DFT results

Crystal & Space group & Case & Functional & Remark & Result & experiment \\
\hline
CoNb$_2$ & P$\bar{3}$m1, no. 164 & - & PBEsol+SOC & - & net spin moment 0.36 μB/atom & - \\
SnBi$_2$SrO$_6$ & R3, no. 146 & biaxially strained by -2.4% in the (10$\bar{1}$0) plane & LAK & doubtful & hole effective mass (harmonic mean over directions) 2.291 mₑ & - \\
MoCs$_2$I$_6$ & P$\bar{3}$m1, no. 164 & - & SOGGA11 & - & DOS near E$_F$ (about ±0.2 eV) 0.574 states/eV per atom; spin polarization ratio near the Fermi energy 99.98 %; maximum spin magnetic moment on a single atom 1.566 μB & - \\
moganite (SiO2) & C2/c & +3% uniaxial strain along [100] & PBEsol & - & strain energy 1.727 meV/atom; longitudinal stress in uniaxial tension (+) or compression (−) 1.844 GPa & - \\
MgHf$_4$N$_2$Se & P$\bar{6}$m2, no. 187 & - & SevenNet-0 (machine-learned potential) & - & bulk modulus 117 GPa & - \\
AlGaBAs$_3$ & Cm, no. 8 & - & PET-OMAD-S (machine-learned potential) & - & minimum optical phonon frequency ω$_{min}$ at the Γ point (imaginary modes negative) 82.71 1/cm & - \\
Mg5MnS6 & C2/m & - & optB88-vdW & - & calculated band gap 1.11 eV & - \\
In6N2P3Sb & Pm & - & MACE-MPA-0 (machine-learned potential) & - & V/N 23.6 Å³ per atom & - \\
CsGeH & P2$_1$/m, no. 11 & - & r2SCAN & without LO-TO splitting & top zone-centre optical mode 1769 1/cm & - \\
tin monocarbide (SnC) & P6$_3$mc, no. 186 & +0.8% [11$\bar{2}$0] uniaxial strain & PBEsol & - & m$_e$* 0.09 mₑ & - \\
Ta$_5$PbC$_3$Ge$_3$ & P3m1, no. 156 & - & PBEsol & - & DOS near E$_F$ (about ±0.4 eV) 0.581 states/eV per atom & - \\
Nb$_2$Se & P4/nmm, no. 129 & - & rev-vdW-DF2 & doubtful: it includes the strain energy of another functional's geometry & formation energy per atom -0.52 eV per atom & - \\
Ni$_2$OCl$_2$ & Fddd, no. 70 & in the Cu$_2$OCl$_2$ lattice & r2SCAN & - & calculated band gap 0.18 eV & - \\
Al$_3$Mn$_4$Hf$_2$ & P$\bar{3}$m1, no. 164 & spin-polarized, FM & r2SCAN & - & net spin moment 0.33 μB/atom & - \\
HgMg4S3Se2 & Imm2 & - & PET-MAD-S 1.6 (machine-learned potential) & - & minimum optical phonon frequency ω$_{min}$ at the Γ point (imaginary modes negative) 32.92 1/cm & - \\
wurtzite zinc(II) selenide & P6$_3$mc, no. 186 & -2.25% strain along the [1$\bar{1}$00] axis, no transverse cell relaxation & evGW0@r²SCAN & - & calculated smallest direct gap 2.762 eV & unstrained ZnSe (wurtzite, P63mc): band gap = 2.8 eV (300 K, direct) \\
Zn$_4$HgS$_2$Te$_3$ & R3m, no. 160 & biaxially strained by +1% in the (0001) plane & PET-OMAD-S (machine-learned potential) & - & V/N 25.8 Å³ per atom & - \\
Pb2SnHg2Se5 & I4mm & - & PET-OMat-S (machine-learned potential) & - & V/N 27.5 Å³ per atom & - \\
TiCsI$_3$ & P6$_3$/mmc, no. 194 & - & MS-PBEl & - & net spin moment 0.40 μB/atom & - \\
AgPd4Sn & F-43m & - & PBEsol & - & mass density 10.78 g/cm^3; average nearest-neighbor distance ⟨d$_{NN}$⟩ 2.758 Å; a-axis lattice constant 7.380 Å; mean bond length between the Pd site and its 6 nearest neighbours 2.609 Å & - \\
ZrMgLiNaSe$_4$ & P2/m, no. 10 & - & SCAN & - & hole effective mass (harmonic mean over directions) 0.495 mₑ & - \\
TiCoCuAl & F-43m & - & HSE06 & without LO-TO splitting & top zone-centre optical mode 317 1/cm & - \\
Ge & P43212 & +3% biaxial strain in the (100) plane & GFN1-xTB (tight binding) & - & strain energy 14.05 meV/atom; mean in-plane stress (negative in compression) 3.160 GPa & - \\
AuRuTi$_4$ & P4/mmm, no. 123 & +1.2% [001] uniaxial strain & r2SCAN & doubtful & strain energy 0.677 meV/atom & - \\
Ir2NiCuAl2 & P4mm & - & PET-OMat-S (machine-learned potential) & - & V/N 13.0 Å³ per atom & - \\
Mo3Al & Fm-3m & - & HSE06 & doubtful: it includes the strain energy of another functional's geometry & formation energy per atom 0.01 eV per atom & - \\
LiMnO4 & Cmcm & - & r2SCAN & - & strong-absorption onset (α = 10 μm⁻¹) 2.046 eV; reflectivity R(λ = 589 nm) 28.98 %; RI at 589 nm 3.237; extinction coefficient at 589 nm 0.528; RI at 193 nm 2.049; extinction coefficient at 193 nm 1.411 & - \\
Pd$_3$PtNb$_2$ & Pmm2, no. 25 & - & OFR2 & - & DOS near E$_F$ (about ±0.2 eV) 0.627 states/eV per atom & - \\
SnRhHfLi & F$\bar{4}$3m, no. 216 & - & r2SCAN & - & V/N 16.5 Å³ per atom & - \\
Pb$_6$STe$_5$ & C2/m, no. 12 & biaxially strained by +1% in the (010) plane & PET-OMat-S (machine-learned potential) & - & V/N 34.3 Å³ per atom & - \\
Ta3Ge & I-4 & - & BEEF-vdW & - & calculated band gap 0.00 eV & Ta3Ge (phase not stated): band gap = 0 eV (a metal, no gap) \\
Pt$_9$CrTi$_2$ & P4/mmm, no. 123 & biaxially strained by -2% in the (110) plane & MACE-MPA-0 (machine-learned potential) & - & strain energy 16.63 meV/atom; mean in-plane stress (negative in compression) -8.756 GPa & - \\